Computed values

tetragonal Al4Cu11Ag in P-4m2 was studied in DFT-PBE, where its E_form equals -0.16 eV/atom.
monoclinic Zn7MgO8 in Cm (uniaxial [100] strain of +1%) was studied in DFT-PBEsol, where its calculated direct gap Eg,dir equals 0.902 eV.
Within DFT-PBEsol, MnFe2Ni3 in P2/m (-0.75% biaxial strain in the (001) plane) is found to have a net magnetization of 1.43 μ_B/atom.
Co3PdGeSi3 in R3 (-3.6% uniaxial strain along [0001], other dimensions held) was studied in DFT-PBE, where its calculated electronic band gap equals 0.00 eV.
Within DFT-PBE, β-K2CO3 in C2/c (uniaxial [010] strain of +1%) is found to have a me* of 0.60 m0.
Zn2GaAl3O8 in Cm (-0.75% biaxial strain in the (001) plane) was studied in DFT-PBE (remark: doubtful), where its orientationally averaged effective hole mass (harmonic average) equals 1.495 m0.
Within DFT (LDA), TiSiO4 in Pnc2 is found to have a me* of 2.22 m0.
Within PBE+U, HgZnS2 in P63mc is found to have a me* of 0.08 m0.